Calculated properties

reaction H2* → 2 H* on Ru(0001) precovered with 1.9 dmbd per nm², 1.59 nm² cell, dmbd: 2,3-dimethylbutadiene; rev-vdW-DF2 (remark: this method missed its lab check on clean surfaces' barriers; the clean surface's cell may differ in width); transition-state energy relative to that on the clean surface, both referenced to the gas phase 0.02 eV